Calculated properties

At the r2SCAN with HSE06 band edges level, interstitial H in Mg5(BO3)3F (Pnma) (in the growth that favours it most) shows a formation energy (charge +1, Fermi level at VBM) of -1.37 eV and a formation energy (charge -1, Fermi level at VBM) of 6.86 eV.

According to r2SCAN with HSE06 band edges, a lithium dopant on a zinc site (LiZn) in garnet-type Ca3Zn3Te2O12 (in the growth limit that most favours this defect) (remark: further charges may be stable) has a formation energy (charge +1, Fermi level at VBM) of 1.59 eV, a formation energy (charge 0, Fermi level at VBM) of 1.50 eV and a formation energy (charge -1, Fermi level at VBM) of 2.63 eV.

According to r2SCAN with HSE06 band edges, Sb vacancy in Bi3SbO7 (P-1) (site 1b at 0 0 0.5, in the growth that favours it most) has a formation energy (charge +3, Fermi level at VBM) of 4.05 eV, a formation energy (charge +2, Fermi level at VBM) of 4.74 eV, a formation energy (charge -1, Fermi level at VBM) of 7.29 eV and a formation energy (charge -5, Fermi level at VBM) of 11.82 eV.

At the r2SCAN with HSE06 band edges level, a phosphorus dopant on an arsenic site (PAs) in Sr2Zn2As3 (C2/m) (Wyckoff position 4i (0.11, 0, 0.96), at the chemical potential limit that most favours the defect) shows a formation energy (charge 0, Fermi level at VBM) of 0.05 eV.